Computed values

We ran r2SCAN on Sr5La2Sc2Ti4V2Sb2O17 [I4/mmm] and found that its crystallographic density Dx is 5.49 g/cm3, its signed distance to the hull of all other phases (positive above) is 39 meV/atom, its cohesion energy is 6.21 eV atom⁻¹ and its Fermi-level density of states is 0.14 per eV per atom.

When Mg2Ga2O5 [C2/m] (no spin) is calculated with r2SCAN, the crystallographic density Dx is 4.91 g/cm3 and the cohesion energy is 5.05 eV atom⁻¹.